Calculated properties

With B3LYP-D4/C-PCM, we obtain for the second transition state in the aqueous cleavage of the B-O bond of B(OH)F-OSi(OH)3 (a cluster model of borosilicate glass) by HF with H3PO4 (3 further explicit waters, etchant at 1 mol/L, its parts already together, associative path; at this point: 2 H transfers) a boron–oxygen separation along the bond to the leaving group of 1.478 angstrom and an absolute value of the imaginary frequency of 356 cm-1.
Calculations on polar orthorhombic (Pca21) ZrO2 with La on 6.25% of the cation sites and Nb on 6.25% of the cation sites ((001) film at 0% biaxial strain, one quasi-random Zr28La2Nb2O64 cell, uniform polarization reversal with the polar and spacer layers swapping roles) with DFT-LDA (remark: not checked against measurements) yield a barrier height for polarization switching of 22.0 meV per formula unit, an end-point energy difference of the switching path (final minus initial) at fixed dopant arrangement of -2.9 meV per formula unit and a half the switched polarization along c of 53.9 μC/cm2.
With PBEsol on r²SCAN geometries, we obtain for substitutional lanthanum on an tantalum site in a-Ta₅₀C₂₅N₂₅ (mean over sites) (remark: not checked against measurements; a learned potential made the glass) an E_f of the substitutional defect relative to bulk La and bulk Ta of 2.40 eV.
With HSE, we obtain for substitutional Al on a threefold-coordinated C site with three Si neighbors near the 4H-SiC/SiO₂ interface (polar faces) (0.9 Å into the 4H-SiC from interface 2, the C face, (000-1), of 4H-SiC against SiO2) (remark: one site in one model; one charge is only metastable; its depth differs with its charge; this method missed its lab check) a thermodynamic charge-state transition energy (-1/-2) measured from the valence band top of 4H-SiC of 3.44 eV.